AuGa2Mg (#63) | r2SCAN | size of the Ga NMR quadrupolar coupling C_Q 4.98 MHz | highest Ga NQR frequency 2.60 MHz